Simulation summary

crystal, symmetry, system, expt., theory, remark, result
AlP, F-43m, fixed AlAs cell, "unstrained AlP (zincblende, F-43m): zone-centre TO phonon = 54.5 meV", DFT (r2SCAN), without LO-TO splitting, top zone-centre optical mode 385 1/cm
CrSbS3, -, sheet, -, DFT (LDA), doubtful, work function Φ 5.24 eV
InSe, -, "2D sheet, in-plane ε_xx = ε_yy = -1.5%", -, TPSS, -, ionisation energy 6.12 eV
B6N5Sb, R32, -, -, GLLB-SC, -, calculated energy band gap 1.86 eV